Computed values

| formula | system | functional | remark | infrared intensity gained (per cell, as that of one line of the same height) [km/mol] |
|---|---|---|---|---|
| NH₂/NH-terminated amorphous Si₃N₄ (4.3 NH₂/nm², 4.3 NH/nm²) | gain peak (mostly the antisymmetric C-H stretch of CH3 bonded to Si) in the infrared difference spectrum (after less before, reacting groups only, field normal to the surface, 20 cm-1 line width) of the step N-H* + SiMe3(NMe2) → N-SiMe3* + HNMe2, 1.2 nm² supercell | r2SCAN+rVV10 | not checked against measurements; one small patch, and a learned potential made the glass; the product may have lower forms | 23 |
| Si(100)-(2×1), with one H on each dimer atom | gain peak (mostly the Si-H stretch of SiH bonded to three Si; the lower in wavenumber of 2 such) in the infrared difference spectrum (after less before, reacting groups only, field normal to the surface, 20 cm-1 line width) of the step Si-H* + Hf(NEt2)4 → Si-Hf(NEt2)3* + HNEt2, 1.2 nm² cell | r2SCAN+rVV10 | not checked against measurements; the product may have lower forms | 11 |